Simulation summary

Compound, Symmetry, Method, Remark, Result
Na4AuCl3, Pm-3m, DFT (LDA), doubtful, hole mass (harmonic mean over directions) 1.412 m_e
RbCdBiF6, P312, r2SCAN+D3(BJ), doubtful, hole mass (harmonic mean over directions) 6.589 m_e
CsInCl2, C2/c, DFT (LDA), -, hole mass (harmonic mean over directions) 0.801 m_e
CsBrF2, Pnnm, DFT (LDA), -, hole mass (harmonic mean over directions) 2.468 m_e
MgAl2B2O7, R32, SCAN, doubtful, hole mass (harmonic mean over directions) 3.703 m_e
copper thiophosphate (Cu3PS4), I-42m, DFT (PBEsol), -, hole mass (harmonic mean over directions) 0.390 m_e; shear modulus (Hill average) 37.40 GPa; Young's modulus (Hill average) 99.16 GPa; elastic constant C11 127.4 GPa; elastic constant C12 76.82 GPa
GaAlTe2, Pnma, TASK, -, hole mass (harmonic mean over directions) 0.808 m_e
MgBe2ZnSe3S, Cm, DFT (r2SCAN), -, hole mass (harmonic mean over directions) 0.447 m_e; highest zone-centre vibration of the computed cell 520.2 cm⁻¹; energy of mixing from MgBe2ZnSe4 and MgBe2ZnS4 in the P-42m structure 7.686 meV/atom
RbKSb2S4, C2, r2SCAN+SOC, -, hole mass (harmonic mean over directions) 1.150 m_e
Cd2HgSeTeS, C2, DFT (r2SCAN), -, hole mass (harmonic mean over directions) 0.172 m_e; highest zone-centre vibration of the computed cell 263.1 cm⁻¹; energy of mixing from Cd2HgSeTe2 and Cd2HgSeS2 in the Imm2 structure 7.416 meV/atom
Ba2Mg2SeS3, Pmm2, DFT (PBEsol), -, hole mass (harmonic mean over directions) 0.578 m_e; shear modulus (Hill average) 25.77 GPa; Young's modulus (Hill average) 66.14 GPa; highest zone-centre vibration of the computed cell 342.8 cm⁻¹; energy of mixing from BaMgS2 and BaMgSe2 in the Pmmn structure -10.71 meV/atom; Poisson's ratio (Hill average) 0.283
Rb2CaCdF6, Fm-3m, DFT (r2SCAN), doubtful, hole mass (harmonic mean over directions) 1.623 m_e
K3BrCl2F6, C2/m, DFT (LDA), doubtful, hole mass (harmonic mean over directions) 3.276 m_e
Ti3S2O4, C2/m, r2SCAN+D3(BJ), -, hole mass (harmonic mean over directions) 0.583 m_e; highest zone-centre vibration of the computed cell 649.9 cm⁻¹
Cd3HgZn2Se6, P3m1, DFT (r2SCAN), -, hole mass (harmonic mean over directions) 0.254 m_e
In2H2O2SeS, Pm, r2SCAN+D4, doubtful, hole mass (harmonic mean over directions) 0.528 m_e